Computed values

- ordered NbAs0.25P0.75 in Pmm2, no. 25, -3% biaxial strain in the (001) plane: r2SCAN meta-GGA (remark: without LO-TO splitting) maximum zone-center phonon frequency (no LO-TO splitting) 397 cm-1
- Cu1 In3 La4 in Pmm2, no. 25, +1% uniaxial strain along [010], other dimensions held: DFT (PBEsol) (remark: without LO-TO splitting) maximum zone-center phonon frequency (no LO-TO splitting) 168 cm-1
- Br6 In1 Se1 Tl1 in I-4, no. 82: DFT (PBEsol) (remark: without LO-TO splitting) maximum zone-center phonon frequency (no LO-TO splitting) 214 cm-1
- YSH in P63/mmc, +1% biaxial strain in the (11-20) plane: HSE06 hybrid DFT (remark: without LO-TO splitting) maximum zone-center phonon frequency (no LO-TO splitting) 1214 cm-1